Computed values

compound, symmetry, system, functional, remark, result
gas-phase dissociation WO2Et2 → WO2Et + C2H5, -, -, B2GP-PLYP-D3(BJ)//ωB97X-D3(BJ), not checked against measurements, BDE(0 K) 3.28 eV
a-InZnO (In:Zn = 1:2), -, "In atom (with a share of the trapped electrons; neighbours O at 2.13, 2.14, 2.25 and 2.31 Å; nearest metal In at 3.00 Å; 4.82 Å from the defect) at an O vacancy holding one H (charge -1; as H on metal; the missing O was bonded to 2 In and 2 Zn; nearest metals Zn at 1.9 Å, Zn at 2.0 Å, In at 2.2 Å, In at 2.4 Å and Zn at 3.3 Å)", HSE06 ΔSCF on r²SCAN geometries, "not checked against measurements; a learned potential made the glass; it may ionize in a larger cell; metals trap two of the electrons, and in HSE06 such forms are almost never as stable as charge +1; without the cell's charged background, about 0.2 eV higher per unit of positive charge", "EB(In 3d) − ⟨EB(In 3d, defect-free film)⟩ -0.81 eV"
production of CF₃⁻ plus BH₂ by dissociative attachment of a free electron to vapor-phase BH₂(CF₃), -, -, r²SCAN-D4//ωB97X-D3(BJ), not checked against measurements, thermochemical threshold Eth(0 K) 2.57 eV
porous organosilicate glass (SiCOH) with two methyl groups to three Si (modelled as Si27C18O45H54), -, "reaction Si-O + HF → Si-F + H-O of one molecule with one Si-O bond, at one 1.62 Å bond picked for a low transition state, with the attacked Si bonded to 3 O and 1 C, and the leaving O to 2 Si at an angle of 136° to the bond", transition-state theory on r²SCAN+rVV10, not checked against measurements; the glass is a bond-switching model; may be several orders of magnitude too high; the highest of 2 saddles; no tunnelling or back reaction, "decadic logarithm of the rate coefficient in s⁻¹ for a molecule in the site neighbouring the bond at 25 °C -5.9; log10 of the reaction rate per bond in s⁻¹ at 25 °C, in equilibrium with the gas at 1 bar -5.9"
clean Co(0001), -, "reaction Hf(NMe2)4 → Hf(NMe2)3* + NMe2* (Hf(NMe2)4 = tetrakis(dimethylamido)hafnium) at a full inhibitor layer of (dimethylamino)trimethylsilane (bound by SiMe3(NMe2) → SiC5H14N* + ½ H2; 2.0 per nm²), surface cell area 1.47 nm²", rev-vdW-DF2//r²SCAN+rVV10, "not checked against measurements; a structure isn't fully relaxed; from a constrained structure, not a true saddle; the inhibitors move aside, over an unknown barrier", TS energy relative to separated reactants 1.56 eV; activation energy from the adsorbed state 2.28 eV
4H-SiC, P6₃mc, "O interstitial defect adjacent to a N interstitial defect, most stable configuration of each charge state", DD-r²SCAN, not checked against measurements, "lowest principal value of the force dipole tensor at defect charge q = +2, Fermi level at the top of the valence band (positive when it dilates the crystal) 12.2 eV; median eigenvalue of Pij for q = +2 and EF = Ev (positive = lattice expansion) 13.4 eV; maximum principal elastic dipole, charge +2, EF − E_VBM = 0 (positive for expansion) 48.9 eV"
"TiN(111) terminated by a full O overlayer where the next N plane would sit, with one H per three O", -, "reaction O-H* + MoF6 → O-MoF5* + HF, surface cell area 0.93 nm²", r²SCAN+rVV10, -, product-state length of the newly formed Mo–O bond 2.18 Å
"TiSi₂(131) surface step SiBrI₂(ad) → SiI₂(ad) + Br(ad) (Strukturbericht C54, Si/Ti-terminated, cell edges a < b < c)", -, -, RPBE//rev-vdW-DF2, not checked against measurements, ΔE_rxn (species adsorbed separately) -0.55 eV
dissociation of VO(OH) into V(OH) and O in the gas phase, -, -, r²SCAN-D4//ωB97X-D3(BJ), not checked against measurements, BDE(0 K) 6.42 eV
α-quartz SiO2, P3221, "As on Si's site next to Mg on Si's site, charge 0, spin 1/2, about C1 symmetry, nucleus: Mg with 4 O at 1.81 to 1.92 Å, part of the defect, 1.9 Å from the atom with the most spin", DD-PBE0 on HSE06 geometries, "HSE06, which gave the structure, may spread the hole too far; the isotropic part lacks core polarization", ²⁵Mg isotropic hyperfine coupling constant 5.28 MHz; anisotropic ²⁵Mg hyperfine coupling constant b (A∥ = a + 2b) 0.15 MHz
surface reaction CoH(PF₃)₄_ads → CoH(PF₃)₃_ads + PF₃_ads at the Al/Co-terminated (110) surface of CoAl, -, -, harmonic transition-state theory on r²SCAN+rVV10//rev-vdW-DF2, "the same calculation in rev-vdW-DF2 missed its lab check on barriers; only an estimate, as no saddle converged; the slab's lower magnetic state isn't used; a reactant or product has no intact minimum; further bonds break past the saddle", decadic logarithm of the forward rate coefficient in s⁻¹ at 200 °C 1.5; decadic logarithm of the forward rate coefficient in s⁻¹ at 300 °C 3.5; decadic logarithm of the forward rate coefficient in s⁻¹ at 400 °C 4.9; log10 of the reactive uptake coefficient per gas-surface collision at T = 300 °C -9.1
interfacial Si in the Rh(111)/N-TiN(111) coincidence interface (N-terminated TiN), -, "1 solute per 1.00 nm², 16:13 surface unit cell match, twist angle 13.9°, TiN strain -0.4% and -0.4%", r2SCAN, "this method missed its lab check; an idealized interface, with no sites tried inside the TiN; the host has moments that may be an artifact", "Rice-Wang change in work of separation per solute atom, solute on the Rh fracture surface (negative if embrittling) -0.39 eV; ΔW_sep (solute on the Rh fracture surface) -0.06 J/m2"
F_O defect in a-In-Zn-O (In/Zn = 5/1), -, "at the oxygen site whose three bonds to indium measured 2.06, 2.13 and 2.24 Å before defect formation", HISS, a learned potential made the glass; not checked against measurements; one site in one model, "energy of reaction of ½F₂ with the oxygen vacancy of charge 0 to give a filled site of charge +1 (Fermi level at the bottom of the conduction band, negative if energetically favourable) -5.05 eV"
aqueous oxidation of the Si-H bond of Si(OSiH3)(SiH3)2-H (a cluster model of silicon's native oxide) by HO2⁻, -, "reactants plus 3 explicit H2O, etchant conc. 1 M, multistep oxidative route", r²SCAN-D4/SMD//B3LYP-D4, this method missed its lab check; the change with temperature is unreliable, common logarithm of the transition-state theory (TST) rate per bond per second in 1 molar etchant at 80 °C 8.1
bare W(110), -, "reaction HfCp(OMe)3 → Hf(C5H5)(OMe)2* + OMe* (HfCp(OMe)3 = (cyclopentadienyl)trimethoxohafnium), 1.13 nm² cell, gas at 10 Pa", transition-state theory on rev-vdW-DF2//r²SCAN+rVV10, this method missed its lab check on sticking probabilities, log10 of the rate constant from the adsorbed state in s⁻¹ at 250 °C 8.0
isolated neutral Y–Mo atom pair, -, "lowest-energy electronic solution found, interaction potential in units of the bare nucleus–nucleus Coulomb energy", scalar-relativistic r²SCAN, not checked against measurements, screening function at an interatomic distance of 0.3 Å 0.127; screening function at an interatomic distance of 0.35 Å 0.0997; screening function at an interatomic distance of 0.4 Å 0.0810; screening function at an interatomic distance of 0.45 Å 0.0647; screening function at an interatomic distance of 0.5 Å 0.0514; screening function at an interatomic distance of 0.6 Å 0.0341
monoclinic HfO2, P21/c, "Cu on Hf's site, charge -2, spin 1/2, about C1 symmetry, nucleus: Cu with 4 O at 1.91 to 2.11 Å, part of the defect and with the most spin", DD-PBE0 on HSE06 geometries, -, ∫(ρ↑ − ρ↓) dV over the atom's Voronoi cell 0.734 electrons
wurtzite Al0.75Sc0.25N with La on 16.7% of the cation sites, -, "(0001) film at +3% biaxial strain, one quasi-random Al28Sc12La8N48 cell, single domain", r²SCAN+rVV10, not checked against measurements, "e33 2.59 C/m²; e31 -0.57 C/m²; e15 -0.36 C/m²; effective thin-film piezoelectric coefficient e31,f -2.23 C/m²"
Ga₂O₃ in the amorphous phase, -, "Ga atom (bonded to 4 O; 3.76 Å from the defect) at interstitial H (charge +1; as a hydroxyl; nearest metals Ga at 2.4 Å, Ga at 2.6 Å, Ga at 2.6 Å, Ga at 3.1 Å and Ga at 3.4 Å)", r2SCAN, such values missed their lab check; a learned potential made the glass; includes a lasting rearrangement of the glass, C_Q(⁷¹Ga) 37.3 MHz; quadrupole asymmetry parameter η 0.43
dissociation of OsO₃ into OsO₂ and O in the gas phase, -, -, r²SCAN-D4//ωB97X-D3(BJ), not checked against measurements, BDE(0 K) 6.38 eV
"In-Ga-Zn oxide (amorphous, 1:3:2 metal atomic ratio)", -, "O atom (bonded to 2 Ga and 1 Zn at 1.84 to 1.92 Å) (the higher in coupling of 2 such), undefected host, quenched structure no. 5", HSE06 on r²SCAN geometries, such values missed their lab check; a learned potential made the glass, C_Q(¹⁷O) 4.98 MHz
an intermediate of the gas-phase ligand exchange ZrCl4 + AlI3 → ZrCl3I + AlClI2, -, "singlet, with both the old and the new bonds", ωB97M-V//ωB97X-D3(BJ), not checked against measurements, "H_rel (298 K, separated reactants as zero) -71.6 kJ mol⁻¹"
hydroxylated monoclinic ZrO₂(001) with 7.5 bridging OH/nm², -, "reaction O-H* + Hf(NMe2)4 → O-Hf(NMe2)3* + HNMe2 (first ligand exchange), 1.07 nm² supercell", HSE06-D3(BJ)//r²SCAN+rVV10, not checked against measurements, "energy change on going from the separated reactants to the separated products -2.50 eV; reaction energy from separated reactants to separated products, best site found -2.99 eV; energy of reaction from isolated reactants to adsorbed products, before any product desorbs -3.01 eV; energy needed to release the adsorbed product into the gas phase 0.52 eV"
isolated neutral Pd–Tl atom pair, -, "lowest-lying state found, unrestricted orbitals", scalar-relativistic r²SCAN, "spin-contaminated, so the true ground state's may differ", number of unpaired electrons (nα − nβ) at r = 0.5 Å 1
SrIrGe3, I4mm, r2SCAN structure, HSE06, -, mean Fermi velocity vF 7.62 ×10⁵ m/s
Mo(PhEt)2 adsorbed on Mo(110) precovered with 9.1 O per nm², -, "1.75 nm² cell, PhEt: ethylbenzene", r²SCAN+rVV10//rev-vdW-DF2, "the same calculation in rev-vdW-DF2 missed its lab check on clean surfaces; includes a transfer of charge that depends on the cell, and is probably overstated", binding energy to the surface (negative if bound) -2.05 eV
"one Ti atom on a perfect, vacancy-free 1H-WS₂ ML sheet (freestanding)", -, -, RPBE on r²SCAN+rVV10 geometries, the same calculation in r2SCAN+rVV10 missed its lab check, "energy of the transition state for crossing the sheet, with the free atom as zero 1.73 eV"
reaction Mo(NH3)* → Mo* + NH3* on β-Mo2N(001), -, -, non-spin-polarized r²SCAN+rVV10//rev-vdW-DF2, the same calculation in rev-vdW-DF2 missed its lab check; these minima needn't be the lowest, forward Eb with the local minimum just ahead of the TS on the path as initial state 0.748 eV; transition-state energy relative to the local minimum just after it on the reaction path 0.147 eV
gaseous TiCl3(NH2), -, name: amidotrichlorotitanium, binary-encounter-Bethe (BEB) theory on Hartree-Fock orbitals with an ωB97M-V threshold, not checked against measurements; Hartree-Fock's electronic state may differ from DFT's, maximum total electron ionization cross section σ_max 14.3 Å²; peak position of the electron-impact ionization cross section 74 eV
"In-Ga-Zn oxide (amorphous, 1:2:1 metal atomic ratio)", -, "In atom (bonded to 6 O; 3.11 Å from the defect) at interstitial H (charge -1; as H on metal; nearest metals In at 1.8 Å, Ga at 2.2 Å, Ga at 2.7 Å, Zn at 3.1 Å and In at 3.1 Å)", r2SCAN, "such values missed their lab check, which had only other elements; a learned potential made the glass; usually not the lowest form at this charge", ¹¹⁵In C_Q -171 MHz; quadrupole asymmetry parameter η 0.68
amorphous InGaZnO₄ quenched at 3 K/ps, -, "In atom (neighbours O at 2.09, 2.14, 2.16, 2.21, 2.22 and 2.22 Å; nearest metal Ga at 3.00 Å), undefected host, quenched structure no. 8", r²SCAN ΔSCF, not checked against measurements; a learned potential made the glass, "EB(In 3d) − ⟨EB(In 3d, defect-free film)⟩ -0.35 eV"
aqueous reaction H2O + H14OSi9 (SMILES O[Si]12[SiH2][SiH]3[SiH2][SiH]([SiH2][SiH]1[SiH2]3)[SiH2]2) → H16O2Si9 (SMILES O[Si]1(O)[SiH2][SiH]2[SiH2][SiH]([SiH3])[SiH2][SiH]1[SiH2]2), -, "1 M undissociated species in pure water, implicit solvent only", PBE0-D3(BJ)/SMD//B3LYP-D4, checked against only a few measurements, ΔG at 25 °C -54.2 kJ mol⁻¹